Calculated properties

r2SCAN+rVV10 run on KGaSe2 (space group C2/c, #15) finished: net spin moment = 0.0 μ_B/atom
r2SCAN meta-GGA run on LiZrNi2 (space group Fm-3m) finished: net spin moment = 0.0 μ_B/atom
r2SCAN+rVV10 run on TiO(SO4) (space group Cc) finished: net spin moment = 0.0 μ_B/atom
rev-vdW-DF2 run on PbBr2 (space group P-3m1, #164) finished: net spin moment = 0.0 μ_B/atom
r2SCAN+D4 run on AlSbO4 (space group P-421m) finished: net spin moment = 0.0 μ_B/atom
r2SCAN+rVV10 run on KCuZrTe3 (space group Cmcm) finished: net spin moment = 0.0 μ_B/atom
r2SCAN meta-GGA run on BaCo2Ge2O7 (space group C2/c, #15) (remark: the magnetic order is undecided) finished: net spin moment = 0.0 μ_B/atom
r2SCAN+rVV10 run on Y2MgSe4 (space group P2/m, #10) finished: net spin moment = 0.0 μ_B/atom
GGA-PBEsol run on defect chalcopyrite ZnIn2Te4 finished: net spin moment = 0.0 μ_B/atom
HSE06+D3 run on Rb2AgBiCl6 (space group Fm-3m, #225) finished: net spin moment = 0.0 μ_B/atom
r2SCAN meta-GGA run on PrTa3O9 (space group Cmmm, #65) (remark: 4f moments left out) finished: net spin moment = 0.0 μ_B/atom
r2SCAN meta-GGA run on RbTaMoO6 (space group Cc, #9) finished: net spin moment = 0.0 μ_B/atom
HSE06 hybrid DFT run on MgGa4N4 (space group R-3m) finished: net spin moment = 0.0 μ_B/atom
GGA-PBEsol run on PbThTe (space group P4/nmm, #129) finished: net spin moment = 0.0 μ_B/atom
r2SCAN meta-GGA run on SrLuMoH7 (space group P3m1) finished: net spin moment = 0.0 μ_B/atom
r2SCAN+rVV10 run on KZn2Sb2 (space group I4/mmm, #139) finished: net spin moment = 0.0 μ_B/atom